First-principles data

Task: estimate the G0W0 from HSE06 result for In2TeSe2 (R3m) (start: HSE06).
Answer: lowest direct HSE06+G0W0 bandgap 0.60 eV and excess of the smallest direct quasiparticle bandgap over the fundamental one in one-shot GW from HSE06 0.00 eV